Simulation summary

Calculations on SiI2(ads) on the mixed Ni–Si termination of NiSi(010) (unit cell edges b < a < c) with rev-vdW-DF2 yield a minimum bond length from adsorbed-species iodine to surface nickel of 2.69 Å, a shortest silicon-silicon bond from adsorbate to surface of 2.30 Å and a longest I-Si bond length in the adsorbate of 2.60 Å.
Calculations on HI on Ni(111) with rev-vdW-DF2 (remark: some starts fell apart, so it may be short-lived) yield a minimum bond length from adsorbed-species iodine to surface nickel of 2.60 Å and an intramolecular I–H bond length of the adsorbed species of 1.69 Å.
With rev-vdW-DF2, we obtain for CH3I adsorbed on Ni-terminated δ-Ni2Si(100) (axes b < a < c) a minimum bond length from adsorbed-species iodine to surface nickel of 2.58 Å, a longest C-H bond length in the adsorbate of 1.10 Å and an intramolecular C–I bond length of the adsorbed species of 2.19 Å.